First-principles data

Ca<sub>3</sub>PbGe<sub>2</sub>O<sub>8</sub> [C2, No. 5]; PBEsol0; incompressibility 98 GPa
MnIr<sub>5</sub>(010) slab [Cmmm, No. 65], 11.4 Å slab; DFT (PBEsol); electron work function 5.4 eV
Ru<sub>2</sub>Al<sub>3</sub> [I4/mmm, No. 139], point defect Cu<sub>Ru</sub>, 1/10 substitution; DFT (r2SCAN); D(E) averaged from about 0.4 eV below to about 0.4 eV above E<sub>F</sub> 0.253 states/eV per atom
ordered InAs<sub>0.75</sub>Sb<sub>0.25</sub> [Pmm2, No. 25], point defect F<sub>i</sub><sup>×</sup>, 32-site supercell, all Δμ = 0 relative to the elemental phases; r2SCAN+D4; formation energy E<sub>f</sub> -2.7 eV
V<sub>2</sub>Al<sub>3</sub> [P4<sub>1</sub>32, No. 213]; DFT (PBEsol); ΔE<sub>f</sub> -0.1 eV per atom
SnGe<sub>2</sub>Si<sub>4</sub> [Imm2, No. 44], point defect Si<sub>Ge</sub><sup>×</sup> (next to 2 Ge and 2 Sn), 28-site supercell, all Δμ = 0 relative to the elemental phases; DFT (r2SCAN); formation energy E<sub>f</sub> 0.1 eV
CaSc<sub>4</sub>Zn<sub>5</sub>(110) slab [P4/mmm, No. 123], 9.5 Å slab; DFT (r2SCAN); D(E) averaged from about 0.2 eV below to about 0.2 eV above E<sub>F</sub> 0.897 states/eV per atom
Sc2RhZn [Fm-3m], (110) surface, 11.5 Å film; rMS-RPBEl (remark: doubtful); D(E) averaged from about 0.2 eV below to about 0.2 eV above E<sub>F</sub> 0.684 states/eV per atom
scandium(III) fluoride [Pm-3m, No. 221], point defect Cl<sub>F</sub>, 1/24 substitution; PET-MAD-S 1.6 (machine-learned potential); energy of substitution 2.9 eV
beta-tantalum heminitride(10-11) slab, 10.0 Å slab; vdW-DF-cx (remark: doubtful: it includes the strain energy of another functional's geometry); γ<sub>surf</sub> 3.5 J/m²
Nb3Br8 [P-3m1], sheet, 1 layer; rVV10; electron work function 4.6 eV
Mo2RhNi [Pmmm], neutral Ni-on-Mo antisite, 32-atom cell; DFT (PBEsol); D(E) averaged from about 0.4 eV below to about 0.4 eV above E<sub>F</sub> 0.872 states/eV per atom
LaInAl [P31m, No. 157], point defect Al<sub>i</sub><sup>×</sup>, 27-site supercell, all Δμ = 0 relative to the elemental phases; hybrid DFT (HSE06) (remark: doubtful: it includes the strain energy of another functional's geometry); formation energy E<sub>f</sub> -0.8 eV
C15 PuPt<sub>2</sub>, point defect W<sub>Pu</sub>, 1/8 substitution; MACE-MPA-0 (machine-learned potential); energy of substitution 3.9 eV
HfWO4 [Cmmm], (100) surface, 10.2 Å film; DFT (PBEsol); D(E) averaged from about 0.2 eV below to about 0.2 eV above E<sub>F</sub> 0.438 states/eV per atom
Y<sub>3</sub>Rh<sub>2</sub>In(110) slab [P4/mmm, No. 123], 4.8 Å slab; PET-MAD-S 1.6 (machine-learned potential); γ<sub>surf</sub> 1.1 J/m²